Computed values

one-shot HSE06 on r²SCAN+rVV10 orbitals and geometries run on unsupported (100) nanosheet comprising 6 cationic layers of antipolar Pbca-Hf₀.₅Zr₀.₅O₂, orientation given in the axes of a 10.0 × 5.2 × 5.1 Å cell, Hf planes alternating with Zr planes, 1 H₂O per surface, in-plane cell area 27 Å² (remark: not checked against measurements; sensitive to the arrangement of H; the k-mesh can miss a band edge) finished: E_vac − E_CBM(bulk) averaged over both faces = 2.02 eV